First-principles data

Compound	Space group	Case	Functional	Remark	Result
C on Si's site near the interface of nitrided SiO2 on the polar faces of 4H-SiC	-	1.1 Å into the 4H-SiC from interface 2, the C face, (000-1), of 4H-SiC against nitrided SiO2, at a site bonded to 2 C + 2 N	TASK	one site in one model; its depth differs with its charge; the same calculation in HSE06 missed its lab check	U_eff (q = -3) 0.04 eV
Si0.5Ge0.5(100), with OH on each dimer's Si and H on its Ge, on alternate sides of the row	-	reaction O-H* + WF6 → O-WF5* + HF (first ligand exchange), 1.22 nm² cell	r²SCAN+rVV10	this method missed its lab check on barriers; one random arrangement of the alloy	activation barrier relative to the adsorbed state 0.64 eV; relative energy of the transition state (zero = separated reactants) 0.02 eV; backward barrier from the adsorbed products 1.11 eV; effective energy barrier including the desorption step (largest climb from any state to any later state) 0.64 eV
SiO2(101) (α-cristobalite, 4.9 single silanols/nm²)	-	band of the antisymmetric Ge-O stretch of OH bonded to Ge (one mode per cell) at the reacting site before the step Ge-O-H* + HfCl4 → Ge-O-HfCl3* + HCl (earlier: GeCl4 binds at O-H and loses Cl as HCl, then H2O replaces the grafted group's Cl with OH, releasing HCl (three times)), cell area 1.6 nm²	rev-vdW-DF2	-	average length of the stretching bonds 1.762 Å
the Σ9 (114)[1-10] symmetric tilt grain boundary in fcc Cu	-	pulled along its normal at 0 K with the lateral lattice held, 54-site bicrystal 2.5 Å across at its narrowest with boundaries 12 Å apart, 450 eV cutoff	DFT-PBEsol	not checked against measurements; a lower structure of the boundary may exist; the cell's two boundaries interact; a rearranged structure's, as it gave way in part first, so it may depend much on the loading steps; usually a few % past an instability	σ_ideal (peak normal tensile stress) 19.5 GPa
short-circuited VN(111)/wz-Zn0.67Mg0.33O(0001)/VN(111) heterostructure with each electrode terminated by its V plane	-	thickness: 8 cation planes, alloy ordering: zigzag chains of the minority cation, electrodes: B1 VN strained to the film, domain state: single	LDA on r²SCAN+rVV10 geometries	not checked against measurements; an electrode reconstructed; an interface reacted; carriers spilled into the film in r2SCAN+rVV10, so barriers and fields reflect a pinned band edge, not the interface	internal electric field along the film normal (positive along the polarization) 7.3 MV/cm
self-trapped holes (a peroxide at charge +2) in amorphous In-Ga oxide (In:Ga = 1:5)	-	on atoms within a few Å of an O site at the top of the valence band, originally bonded to Ga at 1.85 Å, Ga at 1.90 Å, In at 2.23 Å	HISS	a learned potential made the glass; not checked against measurements, and a related check on crystals missed; a single hole may be bound too weakly; one site in one model	(1+/2+) CTL below the CBM 2.38 eV; (0/1+) CTL below the CBM 3.22 eV; (1+/2+) CTL above the VBM 1.89 eV; (0/1+) CTL above the VBM 1.05 eV
Rh	Fm-3m	Al_Rh-H_i pair, separated by 4.25 Å, 1 host atom adjacent to both, 6 Rh around H, 108-site supercell	RPBE on rescaled r²SCAN geometries	not checked against measurements	pair binding energy (positive when binding is favorable) 0.014 eV
near-interface O interstitial in the o-Hf0.5Zr0.5O2(100)/a-SiO2 stack	-	0.8 Å into the amorphous SiO2 from interface 2, bonded to 1 O + 1 Si at charge +2, bonded to 1 Hf + 2 Si at charge -2, Fermi level at the VBM of orthorhombic Hf0.5Zr0.5O2, against O2 molecules	DFT (r2SCAN)	one site in one model; not converged with the cell's size; not checked against measurements	formation energy (q = -2) 4.37 eV
surface reaction CH2CH(CH2)O_ads → CH2CH(CH)O_ads + H_ads on single-crystal Pt(111)	-	-	harmonic transition-state theory on r²SCAN+rVV10//rev-vdW-DF2	the same calculation in rev-vdW-DF2 missed its lab check on barriers	lg(k_fwd/s⁻¹) at 200 °C 3.6; lg(k_fwd/s⁻¹) at 300 °C 5.3; lg(k_fwd/s⁻¹) at 400 °C 6.5; log10 k_b (s⁻¹ per site, unit coverages) at 300 °C 7.9
gaseous AlCl2(hmds)	-	name: (bis(trimethylsilyl)amido)dichloroaluminium	ωB97M-V//ωB97X-D3(BJ)	-	proportion of N 2p character in the vertically ionised molecular orbital 61 %; proportion of C 2p character in the vertically ionised molecular orbital 25 %; proportion of Cl 3p character in the vertically ionised molecular orbital 4 %; root-mean-square radius of the orbital emptied on vertical ionisation 2.0 Å
sinoite (Si2N2O)	-	Al_Si-Al_Si pair, charge -1, spin 1/2, about C1 symmetry, nucleus: Al with 1 O at 1.70 Å and 3 N at 1.81 to 1.87 Å, part of the defect, 1.87 Å from the atom with the most spin	hybrid DFT (HSE06)	-	aluminum-27 nuclear quadrupole coupling eQV_zz/h 6.66 MHz; asymmetry parameter η 0.69; spin density integrated over the atom's Voronoi cell -0.001 electrons; N_s↑ − N_s↓ in the atom's PAW sphere -0.003 electrons; N_p↑ − N_p↓ in the atom's PAW sphere -0.005 electrons; N_d↑ − N_d↓ in the atom's PAW sphere 0.001 electrons
Mo(110) surface with a 1/2 ML (2×1) oxygen overlayer in threefold sites	-	Co atom (in C12H10Co2O6; bonded to 4 C and Co, and to 2 Mo of the surface) of reacted dicobalt hexacarbonyl tert-butylacetylene (rearranged), adsorbed at a surface density of 0.55 × 10¹⁴ per cm²	r²SCAN ΔSCF on r²SCAN+rVV10 geometries	not checked against measurements; other products may be lower; less sure for a transition metal in a compound	core-level Co 2p3/2 binding-energy shift (relative to Co bonded to 5 C and Co in gaseous CCTBA, after adding the adsorbate-free surface's work function) -1.91 eV; initial-state part of the Co 2p3/2 shift (relative to Co bonded to 5 C and Co in gaseous CCTBA, after adding the adsorbate-free surface's work function) 0.28 eV; final-state (screening) part of the Co 2p3/2 shift (relative to Co bonded to 5 C and Co in gaseous CCTBA, after adding the adsorbate-free surface's work function) -2.19 eV